At the LDA level, a sheet of NbReS4 (+1.6% biaxial strain in its plane) shows an IP of 5.87 eV. At the BLYP level, a two-dimensional crystal of ordered In0.75Ga0.25Te (biaxially strained in plane by +3%) shows an IP of 4.97 eV.